{"formula": "surface decomposition of SiCl2F* to SiCl2* + F* on the Si termination of Mo3Si(110)", "xc": "optB88-vdW//rev-vdW-DF2", "remark": "the same calculation in rev-vdW-DF2 missed its lab check", "transition-state energy relative to the adsorbed reactant [eV]": 0.67}
{"formula": "orthorhombic Ta3S2", "sg": "No. 39", "case": "after r2SCAN structural relaxation, unit cell with c < a < b", "xc": "r2SCAN+SOC + Boltzmann transport with a constant mean free path", "remark": "not checked against measurements; its Fermi surface is small, so slight doping could change this greatly", "three-axis average of the transverse orbital MR at a field-mean free path product of 100 T nm [%]": 7.3, "three-axis average of the transverse orbital MR at a field-mean free path product of 1000 T nm [%]": 160, "orbital Δρ/ρ (B ∥ I, three-axis average, Bℓ = 100 T nm) [%]": 2.7, "orbital Δρ/ρ (B ∥ I, three-axis average, Bℓ = 1000 T nm) [%]": 27}